Simulation summary

compound & case & functional & remark & energy cost of deforming the surface to its adsorbed geometry [eV] & distortion energy of the adsorbate, E$_{dist}$,ads [eV] & interaction energy between the deformed adsorbate and the deformed surface [eV] & non-local van der Waals contribution to the adsorption energy [eV] \\
\hline
Sn(NMe2)4 adsorbed on aminated monoclinic HfO2(001), with 3.8 bridging NH2 and 3.8 bridging OH per nm² & adsorbed as the whole molecule, 0.95 per square nanometre & r2SCAN+rVV10 & the surface is metastable, as it has a lower form; at best metastable, as a reacted form is lower in r2SCAN+rVV10 & 0.60 & 1.70 & -3.59 & -1.13 \\